At the RPBE//rev-vdW-DF2 level, O3* → O2* + O* on Ir(111) with 2.5 Me-amd per nm² (1.61 nm² cell, Me-amd: N,N'-dimethylacetamidinate) (remark: no saddle was found on the path) shows a highest energy on the proposed pathway, relative to the vapor-phase reactant of -2.04 eV.
At the optB88-vdW//rev-vdW-DF2 level, the elementary step SiH3Cl* → SiH3* + Cl* on TaSi2(10-12) (Si termination) with CH3O pre-adsorbed at 7.9 per nm² (A = 1.53 nm²) (remark: the same calculation in rev-vdW-DF2 missed its lab check on clean surfaces' barriers; the layer has a lower arrangement that the search missed; the surface itself rearranges; the search may have missed a lower arrangement of the layer; may include a further rebuilding of the surface; any barrier to entering the layer is left out; no saddle, and the path may rise further) shows a highest energy on the proposed pathway, relative to the vapor-phase reactant of 0.03 eV.
According to r2SCAN+rVV10//rev-vdW-DF2, the reaction HCl* → Cl* + H* on Si/Ti-terminated C54-TiSi2(131) (axes a < b < c) (remark: the same calculation in rev-vdW-DF2 missed its lab check; no saddle, as the path falls straight to the products; a reactant or product has no intact minimum) has a highest energy on the proposed pathway, relative to the vapor-phase reactant of -0.16 eV.
At the rev-vdW-DF2 level, the reaction Cu(P(CH3)3)(acac)* → Cu(P(CH3)3)* + acac* on Al-terminated θ-CuAl2(001) precovered with 2.7 CH3CH(CH2)CH3 per nm² (1.83 nm² cell, acac: acetylacetonate) (remark: this method missed its lab check on clean surfaces' barriers; the layer rearranges into a higher form than its reference, and a lower one may exist; the search may have missed a lower arrangement of the layer; no saddle, as the path falls straight to the products) shows a highest energy on the proposed pathway, relative to the vapor-phase reactant of -3.65 eV.
At the r2SCAN+rVV10//rev-vdW-DF2 level, the reaction Al(C2H5)3* → Al(C2H5)2* + C2H5* on Al-terminated RuAl(100) precovered with 2.5 (EtCp) per nm² (A = 1.61 nm²) (remark: the same calculation in rev-vdW-DF2 missed its lab check on clean surfaces' barriers; the barrier may be far too high, as the path may not begin at the reactant's lowest pose; the layer rearranges into a higher form than its reference, and a lower one may exist; the search may have missed a lower arrangement of the layer; any barrier to entering the layer is left out; no saddle, and the path may rise further) shows a highest energy on the proposed pathway, relative to the vapor-phase reactant of 0.46 eV.
According to rev-vdW-DF2, the reaction Al(CH3)3* → Al(CH3)2* + CH3* on Ru(0001) precovered with 11.8 F per nm² (1.02 nm² cell) (remark: this method missed its lab check on clean surfaces' barriers; any barrier to entering the layer is left out; no saddle, as the path falls straight to the products; the top lies below the separated reactants or products) has a highest energy on the proposed pathway, relative to the vapor-phase reactant of -1.80 eV.
At the optB88-vdW//rev-vdW-DF2 level, the reaction Ti(CH3)Cl3* → Ti(CH3)Cl2* + Cl* on Al-terminated γ-TiAl(110) precovered with 6.6 C2H5 per nm² (A = 1.37 nm²) (remark: the same calculation in rev-vdW-DF2 missed its lab check on clean surfaces' barriers; the barrier may be far too high, as the path may not begin at the reactant's lowest pose; the surface itself rearranges; the layer rearranges into a higher form than its reference, and a lower one may exist; may include a further rebuilding of the surface; the barrier may be far too high, as the top wasn't joined to the reactant; no saddle, as the path falls straight to the products) shows a highest energy on the proposed pathway, relative to the vapor-phase reactant of 1.18 eV.
At the rev-vdW-DF2 level, HI* → H* + I* on RhAl(110) (Al/Rh-terminated) with 7.9 P/nm² preadsorbed (A = 1.01 nm²) (remark: this method missed its lab check on clean surfaces' barriers; the layer has a lower arrangement that the search missed; the search may have missed a lower arrangement of the layer; no saddle, as the path falls straight to the products; a reactant or product has no intact minimum) shows a highest energy on the proposed pathway, relative to the vapor-phase reactant of -0.47 eV.
At the rev-vdW-DF2 level, the reaction SiH2I2* → SiHI2* + H* on Si-terminated tetragonal WSi2(112) precovered with 8.0 Cl per nm² (1.24 nm² cell) (remark: this method missed its lab check on clean surfaces' barriers; the layer has a lower arrangement that the search missed; the surface itself rearranges; counts from the reactant's rearranged layer; the top may be too high, as its layer is in a higher form than the reactant's; may include a further rebuilding of the surface; no saddle was found on the path) shows a highest energy on the proposed pathway, relative to the vapor-phase reactant of 0.91 eV and a coverage-induced shift of the proposed path's energy maximum (vs. clean surface, gas-phase reference) of 1.36 eV.
According to optB88-vdW//rev-vdW-DF2, the reaction Ni(CH2CHCH2)(Cp)* → Ni(CH2CHCH2)* + (Cp)* on Ni-terminated δ-Ni2Si(100) (axes b < a < c) precovered with 5.7 CH3 per nm² (A = 1.05 nm²) (remark: the same calculation in rev-vdW-DF2 missed its lab check on clean surfaces' barriers; the layer rearranges into a higher form than its reference, and a lower one may exist; any barrier to entering the layer is left out; no saddle, and the path may rise further) has a highest energy on the proposed pathway, relative to the vapor-phase reactant of -0.19 eV.
According to RPBE//rev-vdW-DF2, H loss from Si2H6* to give SiH3SiH2* and H* on the Si-terminated (210) facet of TiSi (axis convention b < c < a) (remark: the barrier may be far too high, as the path may not begin at the reactant's lowest pose; no saddle, as the path falls straight to the products) has a highest energy on the proposed pathway, relative to the vapor-phase reactant of -0.44 eV.
At the rev-vdW-DF2 level, the reaction Sc(MeCp)3* → Sc(MeCp)2* + (MeCp)* on Al/Sc-terminated Al3Sc(111) precovered with 2.0 (MeCp) per nm² (A = 2.03 nm²) (remark: this method missed its lab check on clean surfaces' barriers; the barrier may be too high, as the path starts above the reactants' lowest state; the surface itself rearranges; the layer rearranges into a higher form than its reference, and a lower one may exist; any barrier to entering the layer is left out; no saddle, and the path may rise further) shows a highest energy on the proposed pathway, relative to the vapor-phase reactant of -0.56 eV.
At the RPBE//rev-vdW-DF2 level, the reaction MoBr4* → MoBr3* + Br* on Mo(110) precovered with 23.2 B per nm² (1.12 nm² cell) (remark: no saddle was found on the path) shows a highest energy on the proposed pathway, relative to the vapor-phase reactant of 0.32 eV.
At the RPBE//rev-vdW-DF2 level, the reaction AlCl3* → AlCl2* + Cl* on Al-terminated Al3Ta(110) precovered with 17.9 Ta per nm² (1.4 nm² cell) (remark: no saddle, as the path falls straight to the products; a reactant or product has no intact minimum; further bonds break past the saddle) shows a highest energy on the proposed pathway, relative to the vapor-phase reactant of -3.40 eV.
At the rev-vdW-DF2 level, the reaction Si3H8* → SiH3SiH2* + SiH3* on Co/Si-terminated CoSi(100) precovered with 8.5 Cl per nm² (1.17 nm² cell) (remark: this method missed its lab check on clean surfaces' barriers; the surface itself rearranges; no saddle, and the path may rise further) shows a highest energy on the proposed pathway, relative to the vapor-phase reactant of 2.31 eV.
According to r2SCAN+rVV10//rev-vdW-DF2, RuCl2(CO)3* dissociating into RuCl(CO)3* and Cl* on Ru/Si-terminated RuSi (CsCl type) (110) precovered with 16.5 Ru per square nanometre (A = 0.97 nm²) (remark: the same calculation in rev-vdW-DF2 missed its lab check on clean surfaces' barriers; the program warned about an electronic state; no saddle, as the path falls straight to the products; further bonds break past the saddle; the top lies below the separated reactants or products) has a highest energy on the proposed pathway, relative to the vapor-phase reactant of -6.89 eV.
At the RPBE//rev-vdW-DF2 level, the reaction O3* → O2* + O* on Rh(211) precovered with 5.6 Cl per nm² (1.07 nm² cell) (remark: no saddle, as the path falls straight to the products; a reactant or product has no intact minimum) shows a highest energy on the proposed pathway, relative to the vapor-phase reactant of -1.17 eV.
According to optB88-vdW//rev-vdW-DF2, the elementary step Ni(CH2CHCH2)2* → Ni(CH2CHCH2)* + CH2CHCH2* on NiSi(111) (Ni/Si termination) precovered with 2.6 N(CH3)2 per nm² (A = 1.16 nm²) (remark: the same calculation in rev-vdW-DF2 missed its lab check on clean surfaces' barriers; the layer rearranges into a higher form than its reference, and a lower one may exist; any barrier to entering the layer is left out; no saddle was found on the path) has a highest energy on the proposed pathway, relative to the vapor-phase reactant of -1.28 eV.
According to RPBE//rev-vdW-DF2, the step AlClI2* → AlI2* + Cl* on Cl-precovered CoAl(110) (Al/Co termination, 6.6 Cl nm⁻²) (A = 0.91 nm²) (remark: the program warned about an electronic state; the layer rearranges into a higher form than its reference, and a lower one may exist; any barrier to entering the layer is left out; no saddle was found on the path) has a highest energy on the proposed pathway, relative to the vapor-phase reactant of 1.42 eV.
According to optB88-vdW//rev-vdW-DF2, the reaction MoCl4* → MoCl3* + Cl* on Si-terminated Mo3Si(110) precovered with 17.7 Mo per nm² (1.35 nm² cell) (remark: the same calculation in rev-vdW-DF2 missed its lab check on clean surfaces' barriers; no saddle, as the path falls straight to the products; a reactant or product has no intact minimum) has a highest energy on the proposed pathway, relative to the vapor-phase reactant of -7.58 eV.